DFT results

When MnPtSO6 [P-31c] is calculated with r²SCAN+U, the shear modulus is 76 GPa and the Young's modulus is 195 GPa.
We ran r²SCAN+U on orthorhombic Co2 Mn3 O8 [Pmn21, orthorhombic] and found that its net moment is 0.23 μB per atom.
When LaZr9O20 [P1] is calculated with HSE06, the calculated band gap is 2.27 eV.
When monoclinic Ge1 K1 S3 Tl1 [C2/m, monoclinic] is calculated with r²SCAN+rVV10, the net moment is 0.00 μB per atom.
When MgHgTe2 [R3m] is calculated with HSE06, the calculated band gap is 0.99 eV.
When monoclinic In2 O7 Ti2 [C2/m, monoclinic] (gap: HSE06, wavelength: 589, thickness: 500) is calculated with r²SCAN with independent particles and HSE06's gap, where absorption reaches 1 per μm, the photon energy at which absorption reaches 1 per μm is 5.00 eV.
We ran r2SCAN on tetragonal Pt5 Se4 [I4/m, tetragonal] and found that its net moment is 0.00 μB per atom.
When ScIrSi [Pnma] is calculated with r2SCAN, the bulk modulus is 181 GPa.
When orthorhombic indium orthophosphate [Pnma, orthorhombic] is calculated with HSE06, the electronic permittivity is 2.90, the lowest optical vibration at Γ is 61 cm⁻¹ and the highest vibration at Γ, with the longitudinal shift is 1210 cm⁻¹.
We ran r2SCAN on chalcopyrite CdSiAs2 [I-42d] and found that its lattice thermal conductivity in its best direction at 300 K by the Boltzmann equation in r2SCAN is 7.97 W/(m K).
We ran r²SCAN, from the optical spectrum on rhombohedral O2 Zr3 [R-3c, rhombohedral] and found that its plasma energy of the free electrons is 1.63 eV.
When tetragonal Nd4 Se3 Zn1 [I4/mmm, tetragonal] is calculated with phonons alone in r²SCAN, at 300 K, the mean free path of electrons at 300 K in r2SCAN, with any correction for spin-orbit coupling is 8.7 nm and the phonon-limited resistivity at 300 K is 49.42 μΩ cm.
When orthorhombic As2 Ge1 K2 [Ibam, orthorhombic] is calculated with r2SCAN, the calculated least direct gap is 1.21 eV.
When inverse trirutile Cr2WO6 is calculated with r²SCAN+U, the free path beyond which half of the heat is carried at 300 K by the Boltzmann equation in r2SCAN+U is 155.9 nm, the share of the heat-carrying phonons' scattering that is by four-phonon collisions at 300 K by the Boltzmann equation in r2SCAN+U is 2.7 % and the share of the lattice thermal conductivity in r2SCAN+U at 300 K that is left in grains of 50 nm is 36 %.
When ZrSiTe4 [Cmc21] is calculated with vdW-DF3-opt2, the energy of formation is -0.49 eV per atom.
When the (112) surface of CaPdIn4 [Cmcm] is calculated with r²SCAN+rVV10, the surface energy is 0.90 J/m².
We ran r2SCAN on the (110) surface of Rb2NdAs5O15 [Cc] (remark: may be polar) and found that its surface energy is 0.55 J/m².
When Zr3Ga5 [Cmcm] is calculated with r2SCAN, the density is 7.28 g/cm³, the energy above competing phases is -4 meV/atom, the cohesive energy is 4.58 eV/atom and the states at Fermi level is 0.34 per eV per atom.
When tetragonal Ge1 Hf3 O8 [I-42m, tetragonal] is calculated with derived from HSE06, and from the Bethe-Salpeter equation (on r²SCAN's bands, from G0W0's gap), with any spin-orbit correction, the photon energy of the first bright exciton, with its try's spin-orbit shift is 6.49 eV.
We ran r²SCAN+rVV10 on the (10-1) surface of In3AsSe3 [Cm] and found that its surface energy is 0.60 J/m².
When hexagonal Ag1 P1 Sr1 [P63/mmc, hexagonal] is calculated with r2SCAN, the energy of formation is -0.89 eV per atom.
We ran HSE06 on rhombohedral Ge1 Sc2 Se1 [R-3m, rhombohedral] and found that its free path beyond which half of the heat is carried at 300 K by the Boltzmann equation in HSE06 is 21.7 nm and its share of the heat-carrying phonons' scattering that is by four-phonon collisions at 300 K by the Boltzmann equation in HSE06 is 8.8 %.
When Pd2Si [P-62m] is calculated with r2SCAN, the phonon-limited resistivity at 300 K along the best direction in r2SCAN, with any correction for spin-orbit coupling is 17.96 μΩ cm.
When the (21-30) hexagonal Ba3 Ca3 N2 Sb2 surface [P63/mmc, hexagonal] is calculated with r²SCAN+rVV10 (remark: perhaps lowered by a distortion), the surface energy is 0.86 J/m².
We ran r2SCAN on the (01-15) rhombohedral Ca3 Pb1 Se4 surface [R-3m, rhombohedral] and found that its surface energy is 0.46 J/m².
We ran r2SCAN on cubic Al2 Co1 [Fd-3m, cubic] and found that its calculated band gap is 0.00 eV.
We ran r2SCAN on hexagonal Ni13 Ti3 [P-6m2, hexagonal] and found that its energy of formation is -0.31 eV per atom.
We ran r2SCAN on chalcopyrite cadmium tin diarsenide and found that its volume is 28.4 Å³ per atom.
When hexagonal Ag2 Al3 Ca1 [P6/mmm, hexagonal] is calculated with r2SCAN, the shear modulus is 54 GPa and the Young's modulus is 133 GPa.
We ran r2SCAN on hexagonal Ba1 Pd5 [P6/mmm, hexagonal] and found that its bulk modulus is 111 GPa.
When Sr2La2O5 [Cmce] is calculated with AMSET without the carriers' screening of phonons (r²SCAN's bands fitted to HSE06's, with spin-orbit coupling), the mobility of electrons at 600 K by AMSET is 3 cm²/(V s), the peak power factor with electrons at 600 K by AMSET is 1.8 μW/(cm K²), the Seebeck coefficient with 10¹⁹ electrons per cm³ at 600 K by AMSET is -387 μV/K, the peak figure of merit with electrons at 600 K for an assumed lattice is 0.10, the mobility of electrons at 600 K by AMSET along the second-best axis is 3 cm²/(V s) and the rate at which polar phonons scatter electrons in the pure crystal at 600 K is 547.8 per ps.
When orthorhombic CaVO3 [Pnma] is calculated with r²SCAN+U, the bulk modulus is 186 GPa.